formula	space group	system	theory	remark	Q (V_Zr mechanism, equilibrium, Zr-rich, from the most stable site) [eV]	activation energy for Zr-vacancy-mediated diffusion at equilibrium under C-rich conditions, referenced to the most stable site [eV]
zirconium(IV) carbide	Fm$\bar{3}$m, #225	Ta dissolved, chemical potentials bounded by the elemental phases or spontaneous vacancy formation, competing compounds not considered	PBEsol on r2SCAN geometries	the same calculation in r2SCAN missed its lab check; this route is in doubt	12.83	11.86